crystal	space group	theory	remark	highest optical phonon frequency at Γ [1/cm]
ZrPd5Ag2	I4/mmm	GGA-PBEsol	without LO-TO splitting	211
Mg4La2PtCu	Amm2	PET-OMAD-S (machine-learned potential)	without LO-TO splitting	252
BaAg3In	I4mm	GGA-PBEsol	without LO-TO splitting	154
Nb8Mn	I4/mmm	GGA-PBEsol	without LO-TO splitting	229
potassium hexafluoroplatinate(V)	R-3	SevenNet-0 (machine-learned potential)	without LO-TO splitting	578
FePt3Ni4	Immm	GGA-PBEsol	without LO-TO splitting	254
Sc4GeTe4	C2/m	GGA-PBEsol	without LO-TO splitting	253
SrNi2F6	P-31m	SevenNet-0 (machine-learned potential)	without LO-TO splitting	421
TiSn4Se10	C2/m	rVV10	without LO-TO splitting	234
MgRh2Ni	I-4m2	SevenNet-l3i5 (machine-learned potential)	without LO-TO splitting	274
Sc6AlN7	C2/m	GGA-PBEsol	without LO-TO splitting	642
MnFe2PdNi2	P4/mmm	SevenNet-0 (machine-learned potential)	without LO-TO splitting	298
Fe3Co3Ni	R3m	MEAM (force field)	without LO-TO splitting	280
Rh2Ni3	R-3m	GGA-PBEsol	without LO-TO splitting	285
AuIn4Sb	R-3m	PET-MAD-S 1.6 (machine-learned potential)	without LO-TO splitting	131
Sr6S5Se	C2/m	PET-OMat-S (machine-learned potential)	without LO-TO splitting	228
TiNb2C	P63/mmc	GGA-PBEsol	without LO-TO splitting	631
Ta3W3Mo2	Immm	EAM (force field)	without LO-TO splitting	236
Hf2TiS4Se2	C2/m	SevenNet-0+D3(BJ) (machine-learned potential)	without LO-TO splitting	335
RuRh4Al5	P4/mmm	GGA-PBEsol	without LO-TO splitting	409
IrNi3	P4/mmm	GGA-PBEsol	without LO-TO splitting	277
ScTaRuFe	F-43m	PET-OMat-S (machine-learned potential)	without LO-TO splitting	274
RuNbO4	P-421m	HSE	without LO-TO splitting	832
WNi2	P6/mmm	BEEF-vdW	without LO-TO splitting	311